Computed values

Crystal; Case; Theory; Remark; Result
ZrCp(NMe2)3 adsorbed on bare θ-TaN(0001), ending in Ta; coverage 1.12 per nm², intact; r2SCAN+rVV10; "partly dissociated, with a bond stretched by over 18%; the surface is metastable, as it has a lower form; at best metastable, as a reacted form is lower in r2SCAN+rVV10"; "deformation energy of the surface 0.45 eV; deformation energy of the adsorbate 7.71 eV; interaction energy of the deformed adsorbate and surface -13.54 eV; nonlocal dispersion term of the adsorption energy -1.57 eV"
ZnEt2 adsorbed on amorphous Si3N4 with 4.3 F and 4.3 NH per nm²; molecularly adsorbed at 0.86 per nm²; r2SCAN+rVV10; "one small patch, and a learned potential made the glass; the surface is metastable, as it has a lower form"; "deformation energy of the surface 0.01 eV; deformation energy of the adsorbate 0.02 eV; interaction energy of the deformed adsorbate and surface -0.77 eV; nonlocal dispersion term of the adsorption energy -0.45 eV"
H2O2 adsorbed on bare rutile SnO2(110); coverage 0.78 per nm², intact; r2SCAN+rVV10; at best metastable, as a reacted form is lower in r2SCAN+rVV10; "deformation energy of the surface 0.18 eV; deformation energy of the adsorbate 0.13 eV; interaction energy of the deformed adsorbate and surface -1.97 eV; nonlocal dispersion term of the adsorption energy -0.21 eV; zero-point energy change on adsorption 0.07 eV; highest harmonic wavenumber of the adsorbate 3611 cm-1"
CoCp(CO)2 adsorbed on GaN(0001), with OH on three in four of the top Ga atoms and H2O on the rest; molecularly adsorbed at 0.95 per nm²; r2SCAN+rVV10; "the slab has an unscreened polarization field; the surface is metastable, as it has a lower form"; "deformation energy of the surface 0.04 eV; deformation energy of the adsorbate 0.00 eV; interaction energy of the deformed adsorbate and surface -0.68 eV; nonlocal dispersion term of the adsorption energy -0.37 eV"
C2H5SH adsorbed on the clean GaSb(110) surface; molecularly adsorbed at 0.63 per nm²; r2SCAN+rVV10; -; "deformation energy of the surface 0.14 eV; deformation energy of the adsorbate 0.01 eV; interaction energy of the deformed adsorbate and surface -1.13 eV; nonlocal dispersion term of the adsorption energy -0.26 eV"
hydroxylated bixbyite In2O3(111) (3.4 bridging OH per nm²) with adsorbed NF3; molecularly adsorbed at 0.56 per nm²; r2SCAN+rVV10; at best metastable, as a reacted form is lower in r2SCAN+rVV10; "deformation energy of the surface 0.01 eV; deformation energy of the adsorbate 0.00 eV; interaction energy of the deformed adsorbate and surface -0.41 eV; nonlocal dispersion term of the adsorption energy -0.21 eV; zero-point energy change on adsorption 0.02 eV; highest harmonic wavenumber of the adsorbate 1051 cm-1"
C2H5SH adsorbed on bare Ru(10-10); molecularly adsorbed at 1.09 per nm²; r2SCAN+rVV10; at best metastable, as a reacted form is lower in r2SCAN+rVV10; "deformation energy of the surface 0.05 eV; deformation energy of the adsorbate 0.03 eV; interaction energy of the deformed adsorbate and surface -2.26 eV; nonlocal dispersion term of the adsorption energy -0.41 eV"
CoCp(CO)2 adsorbed on bare In0.5Ga0.5As(110); molecularly adsorbed at 0.69 per nm²; r2SCAN+rVV10; the alloy is an ordered stand-in; "deformation energy of the surface 0.21 eV; deformation energy of the adsorbate 0.13 eV; interaction energy of the deformed adsorbate and surface -1.30 eV; nonlocal dispersion term of the adsorption energy -0.47 eV"